Calculated properties

With DFT-r2SCAN, we obtain for orthorhombic perovskite GaYO3 a shear elastic modulus of 94 GPa and a modulus of elasticity in tension of 244 GPa.
With DFT-r2SCAN, we obtain for BaNb2O6 (P-1) a shear elastic modulus of 30 GPa and a modulus of elasticity in tension of 82 GPa.
Calculations on AuPdHf6 (Pm-3) with DFT-r2SCAN yield a shear elastic modulus of 48 GPa and a modulus of elasticity in tension of 128 GPa.
With r2SCAN+U, we obtain for MoO3 (P212121) a shear elastic modulus of 33 GPa and a modulus of elasticity in tension of 86 GPa.
Calculations on Be2SiC2 (P6_3cm) with DFT-r2SCAN yield a shear elastic modulus of 186 GPa and a modulus of elasticity in tension of 430 GPa.
With DFT-r2SCAN, we obtain for PbPd6Mn3 (P4/mmm) a shear elastic modulus of 54 GPa and a modulus of elasticity in tension of 144 GPa.
With DFT-PBEsol, we obtain for Nb5H4S2 (I4/mmm) a shear elastic modulus of 60 GPa and a modulus of elasticity in tension of 160 GPa.
Calculations on Ca3BaLi6P2N8 (P2_1/c) with DFT-r2SCAN yield a shear elastic modulus of 50 GPa and a modulus of elasticity in tension of 122 GPa.
With DFT-r2SCAN, we obtain for Y2Pd2O5 (P42/m) a shear elastic modulus of 50 GPa and a modulus of elasticity in tension of 135 GPa.
With DFT-r2SCAN, we obtain for IrRuTaMg (F-43m) a shear elastic modulus of 133 GPa and a modulus of elasticity in tension of 336 GPa.
With DFT-r2SCAN, we obtain for Al4CoRa (Pmma) a shear elastic modulus of 39 GPa and a modulus of elasticity in tension of 96 GPa.
Calculations on AgMo4B4Sb (I-42m) with DFT-r2SCAN yield a shear elastic modulus of 84 GPa and a modulus of elasticity in tension of 219 GPa.